{"formula": "6H-ZnS", "xc": "HSE06@PBE", "theoretical minimum direct energy gap [eV]": 3.196, "experiment": "band gap = 3.84 eV (6H)"}